First-principles data

formula & symmetry & case & theory & remark & result \\
\hline
MnTe2 & P-3m1 & sheet, 1 layer & rVV10 & doubtful & MAE per atom (> 0 for easy axis) 0.205 meV per atom \\
Mn$_2$Au$_{10}$AlIn & I4/mmm, #139 & - & DFT (PBEsol) & doubtful & MAE per atom (> 0 for easy axis) -0.134 meV per atom; MAE per unit volume (positive for easy-axis anisotropy) -1.197 MJ/m³ \\
Pt$_2$Ni(001) surface & I4/mmm, #139 & 16.5 Å film & DFT (PBEsol) & doubtful & MAE per atom (> 0 for easy axis) 0.102 meV per atom; magnetocrystalline anisotropy energy per unit film area (positive for an easy axis) 1.988 mJ/m² \\
Fe$_6$PdPt & P4/mmm, #123 & - & DFT (PBEsol) & doubtful & MAE per atom (> 0 for easy axis) 0.101 meV per atom; MAE per unit volume (positive for easy-axis anisotropy) 1.310 MJ/m³ \\
Cr$_2$Ru$_4$BeSn & P4/mmm, #123 & - & DFT-LDA & doubtful: the run may have ended in a false, metastable or unconverged electronic or spin state & MAE per atom (> 0 for easy axis) -0.014 meV per atom; MAE per unit volume (positive for easy-axis anisotropy) -0.170 MJ/m³; m$_L$ (most magnetic element) 0.002 μB \\